formula	system	method	remark	overall classical barrier height (ZPE excluded) [eV]
inward diffusion of H at the Mo(111) surface	the most weakly bound atom of an adsorbed layer of 15.5 H atoms/nm² (8 per cell), with the others left on the surface, from its most stable site up to 2.15 Å deep to that 2.15 to 4.3 Å deep	RPBE on rescaled rev-vdW-DF2 geometries	not checked against measurements; the saddle leads to a state with another adatom moved	0.31